Simulation summary

## Cs₂Au₂Sb (P3̄m1)
r2SCAN results
calculated minimum direct band gap: 1.73 eV

## K₂MgSiS₄ (C2)
HSEsol results
atomic volume: 28 A^3/atom